Calculated properties

K2AuSb (space group Cmcm) / HSE / magnetic moment per atom: 0.00 μ_B/atom
Gd2AgAu2 (space group I4mm) / r²SCAN / magnetic moment per atom: 0.00 μ_B/atom
YCo$_{2}$B$_{2}$C (space group I4/mmm, #139) / r²SCAN / magnetic moment per atom: 0.00 μ_B/atom
MgNiSb (space group R-3m) / r²SCAN+rVV10 / magnetic moment per atom: 0.00 μ_B/atom
Cu3Sb (space group Fm-3m) / r²SCAN+rVV10 / magnetic moment per atom: 0.00 μ_B/atom
Sc4Hf3Os9 (space group Pm-3m) / r²SCAN / magnetic moment per atom: 0.00 μ_B/atom
ThSn2S4 (space group I-42d) / r²SCAN+rVV10 / magnetic moment per atom: 0.00 μ_B/atom
NpNi$_{2}$Si$_{2}$ (space group I4/mmm, #139) / r²SCAN / magnetic moment per atom: 0.00 μ_B/atom
Na2Y2SnTe5 (space group R3m) / r²SCAN / magnetic moment per atom: 0.00 μ_B/atom
Ti$_{3}$RuC$_{3}$ (space group P4/mmm, #123) / r²SCAN / magnetic moment per atom: 0.00 μ_B/atom
Tl$_{2}$CuF$_{4}$ (space group I4/mmm, #139) / r²SCAN+rVV10 (remark: the magnetic order is undecided) / magnetic moment per atom: 0.00 μ_B/atom
Hg2OBr (space group C2/c) / r²SCAN+D4 / magnetic moment per atom: 0.00 μ_B/atom